Computed values

DFT-r2SCAN gives a Ga atom (bonded to 4 O; 3.84 Å from the defect) at interstitial H (charge -1; as H on metal; nearest metals In at 1.9 Å, In at 2.1 Å, Ga at 3.1 Å, Ga at 3.1 Å and Zn at 3.4 Å) in InGaZnO₄ in a low-density amorphous state at 5.24 g/cm³ (remark: not checked against measurements; a learned potential made the glass; usually not the lowest form at this charge; without the cell's charged background, about 0.2 eV higher per unit of positive charge; with the core hole its sign may differ) an initial-state gallium 1s core-electron binding energy minus its mean value in the film without defects of 0.25 eV and a change in the atom's initial-state Ga 1s binding energy on introducing the defect of 0.05 eV.